First-principles data

Si(100)-(2×1), with one H on each dimer atom, etch step H2O2(g) → H2O (near the surface, with no covalent bond to it) + O (on its neighbour Ge and a further Si), with the surface's Ge-Si parted (the first reaction of H2O2 near the Si-Ge back bond of (*Ge)(*Si)(*SiH)SiH; Ge in place of one of the site's Si neighbours), 1.18 nm² cell / HSE06-D3(BJ)//r2SCAN+rVV10 with a ωB97M-V cluster correction (remark: r2SCAN+rVV10 missed its lab check on barriers; another bond may react more easily) / activation barrier (from the adsorbed state) 1.35 eV / transition-state energy (relative to the separated reactants) 1.09 eV / reverse barrier 5.34 eV / overall barrier (largest rise from any state to a later one) 1.35 eV
amorphous SiO2 slab with an areal density of 4.1 OH per nm², etch step (*O)SiF3 + HF(g) + H2O(g) → *OH + H2O(g) + SiF4(g) (HF breaking the last Si-O back bond, with H2O as the proton's relay; once the site has reacted with 2 HF), one Si at the site coordinated before the step to F at 1.56, 1.57 and 1.57 Å and O at 1.60 Å, 1.45 nm² simulation cell / r2SCAN+rVV10 (remark: this method missed its lab check on barriers; a higher saddle may lie on the way; a lower path may exist; one patch of a glass that a learned potential made; one site of one small amorphous model; the saddle covers only a later part of the step; the saddle covers only part of the step; the surface is metastable, as it has a lower form) / activation barrier (from the adsorbed state) 0.71 eV / transition-state energy (relative to the separated reactants) -0.52 eV / reverse barrier (from the adsorbed products) 0.40 eV / overall barrier (largest rise from any state to a later one, desorption included) 1.03 eV